We ran HSE06 (partly with r²SCAN force constants) + T-matrix and Boltzmann transport on Nb on Ga's site in beta-Ga2O3 (C2/m) (octahedral Ga site, charge +1, 1 unpaired electron, no free-carrier scattering, 1e20 defects/cm³, averaged over directions) (remark: the same calculation in r2SCAN missed its lab check on dopants that give free carriers; the defect's scattering is probably a little low; leaves out scattering by the defect's spin or reorientation) and found that its lattice thermal conductivity κL at 200 K is 24.3 W/mK, its lattice thermal conductivity κL at 400 K is 11.0 W/mK and its lattice thermal conductivity κL at 600 K is 7.28 W/mK.
We ran PBEsol (partly with r²SCAN force constants) + T-matrix and Boltzmann transport on interstitial Ni in 4H-SiC (P63mc) (4H polytype, charge +1, 1 unpaired electron, no free-carrier scattering, 1e20 defects/cm³, averaged over directions) (remark: the same calculation in r2SCAN missed its lab check on dopants that give free carriers; the defect's scattering is probably a little low; leaves out scattering by the defect's spin or reorientation; rough, as its electronic state depends on the k-points; sensitive to a small gap between the defect's levels) and found that its lattice thermal conductivity κL at 200 K is 273 W/mK, its lattice thermal conductivity κL at 400 K is 125 W/mK and its lattice thermal conductivity κL at 600 K is 85.7 W/mK.